DFT results

Task: estimate the r²SCAN result for LiK3P2O7(010) surface (space group C2221, orthorhombic) (Li termination above a half-occupied layer of K and 2 O, from the bulk band edges).
Answer: electron affinity -0.82 eV

Q: What does r2SCAN with HSE06 band edges give for a Zr-for-Y substitution (Zr_{Y}) in CuYTeS (space group P21/c, monoclinic) (defect formation energy minimized over growth conditions)?
A: The formation energy with Fermi level at valence band top (charge +1) is 0.48 eV, the formation energy with Fermi level at valence band top (charge 0) is 1.47 eV and the formation energy with Fermi level at valence band top (charge -1) is 2.80 eV.

Q: What does r2SCAN+rVV10 give for the (010) surface of AgMg2InSe4 (space group Cm) (ending in AgMg2InSe4 over AgMg2InSe4)?
A: The surface energy is 0.51 J/m2.

Task: estimate the r2SCAN with HSE06 band edges result for a C-for-N substitution (C_{N}) in spinel tritin tetranitride (space group Fd-3m, cubic).
Answer: emission width at 300 K (hole capture at charge -1) 0.34 eV

Q: What does r²SCAN give for CuSi2P3(100) surface (space group Imm2, orthorhombic) (CuSi2P3 termination above CuSi2P3)?
A: The tensile surface stress averaged over directions is 1.6 N/m.

Task: estimate the r2SCAN+rVV10 result for a random solid solution of CdxPd1−xSe (x = 0.625) (space group P63mc, hexagonal) (remark: The cell didn't keep the structure that is given, since its atoms moved up to 1.2 Å from their sites, the atoms of one kind of site moved 0.47 Å together and it was strained by 12%, so its values are those of a distorted form).
Answer: mixing energy 62.1 meV/atom, interaction parameter 0.530 eV per shared site, net spin moment 0.03 μB/atom, density 6.49 g/cm³ and volume above Vegard's law -4.0 %

Q: What does HSE give for WO8P2 (space group C2/m, monoclinic)?
A: The computed layer band gap is 3.69 eV.

Q: What does HSE give for β-barium fluorozirconate(201) surface (4 F termination above 2 F, from the bulk band edges)?
A: The ionization energy is 10.11 eV.

Task: estimate the r2SCAN+rVV10 result for the (101) surface of LaSbTe (space group P4/nmm) (ending in Te over Sb).
Answer: surface energy 0.77 J/m2

Task: estimate the r²SCAN result for a neutral S monovacancy (V_{S}) in SnS2 (stannic sulfide) (space group Fd-3m, cubic) (S-rich).
Answer: change of net moment 0.0 μB

Task: estimate the RPA+ on r2SCAN's orbitals result for Li migration by the interstitial mechanism in Al2O3 (corundum, charge +1) (remark: this method missed its lab check).
Answer: migration barrier (within the (0 0 1) plane) 2.71 eV

Q: What does r2SCAN with HSE06 band edges give for a C-for-O substitution (C_{O}) in orthorhombic aluminium molybdate (8d (0.02, 0.18, 0.42), at the defect's most favourable chemical potentials) (remark: further charges may be stable)?
A: The formation energy with Fermi level at valence band top (charge +3) is -1.11 eV, the formation energy with Fermi level at valence band top (charge +2) is 0.53 eV, the formation energy with Fermi level at valence band top (charge +1) is 2.50 eV, the formation energy with Fermi level at valence band top (charge 0) is 6.02 eV, the formation energy with Fermi level at valence band top (charge -1) is 9.41 eV and the formation energy with Fermi level at valence band top (charge -2) is 14.23 eV.

Task: estimate the r²SCAN result for Cr8P5(010) surface (space group Amm2, orthorhombic) (P termination above Cr).
Answer: work function 4.51 eV

Task: estimate the HSE result for ScCuLa2Te5(001) surface (space group Cmc21, orthorhombic) (a half-occupied layer of La termination above Te, from the bulk band edges).
Answer: electron affinity 3.54 eV

Q: What does r²SCAN give for monoclinic TaBiBa2O6(111) surface (O termination above O and O)?
A: The surface energy is 0.61 J/m2.

Q: What does r2SCAN with HSE06 band edges give for a Mg interstitial (Mg_{i}) in Mg3TeO6 (magnesium orthotellurate) (space group R-3, rhombohedral) (defect formation energy minimized over growth conditions) (remark: further charges may be stable)?
A: The formation energy with Fermi level in mid gap is 2.40 eV.

Q: What does r2SCAN+rVV10 with HSE06 band edges give for a F-for-Se substitution (F_{Se}) in TaCuRb2Se4 (space group Fddd, orthorhombic) (defect formation energy minimized over growth conditions)?
A: The formation energy with Fermi level at valence band top (charge +1) is 0.12 eV, the formation energy with Fermi level at valence band top (charge 0) is 1.81 eV and the formation energy with Fermi level at valence band top (charge -1) is 4.28 eV.

Q: What does r²SCAN give for Sn in dilute solid solution in L21 MnCo2Si (remark: it replaces Si)?
A: The heat of solution at saturation is 0.58 eV and the change of volume is 9.1 Å³ per solute atom.

Q: What does RPA+ on r2SCAN's orbitals give for Fe migration by the interstitial mechanism in ZrO2 (monoclinic, charge 0, unpaired electrons: 2) (remark: this method missed its lab check)?
A: The migration barrier (within the (1 0 0) plane) is 2.34 eV.

Q: What does r²SCAN give for VNb4S8 (space group P63/mmc, hexagonal)?
A: The net moment is 0.14 μB/atom.

Task: estimate the r²SCAN result for Fe7W6 μ phase(01-12) surface (W2Fe2 termination above Fe).
Answer: outer atoms move out from slab middle (W) -0.28 Å and outer atoms move out from slab middle (Fe) 0.10 Å

Q: What does r²SCAN give for a (001)-oriented surface of WAs2 (tungsten diarsenide) (space group C2/m, monoclinic) (As termination above W)?
A: The tensile surface stress averaged over directions is 2.0 N/m.

Q: What does DD-RSH-CAM give for antisite Te on the Zn sublattice (Te_{Zn}) in ZnTe (zinc telluride) (space group F-43m, cubic)?
A: The transition level above valence band (-1/-2) is 1.71 eV and the transition level below conduction band (-1/-2) is 1.09 eV.

Task: estimate the r2SCAN+rVV10 result for Bi2AgF12(001) surface (space group P-1, triclinic) (F termination above F and BiF).
Answer: moment within spheres of topmost atoms (Ag) 0.60 μB